YVO$_4$(100)–Ca(111) interface by r2SCAN+rVV10 → spacing 1.01 Å
C54-type TiSi$_2$(111)–Rh(001) interface by r2SCAN+rVV10 → spacing 1.26 Å
NiSi(011)–Pt(111) interface by r2SCAN+rVV10 → spacing 1.74 Å
polar orthorhombic hafnia-type ZrO$_2$(110)–Os(0001) interface by r2SCAN+rVV10 → spacing 2.08 Å
polar orthorhombic hafnia-type ZrO$_2$(110)–Ag(001) interface by r2SCAN+rVV10 → spacing 2.29 Å
β-silicon nitride-type Si$_3$N$_4$(0001)–Pd(001) interface by r2SCAN+rVV10 → spacing 1.39 Å
ZrSiO$_4$(101)–Sn(100) interface by r2SCAN+rVV10 → spacing 2.46 Å
LaPO$_4$(001)–Cu(111) interface by r2SCAN+rVV10 → spacing 1.94 Å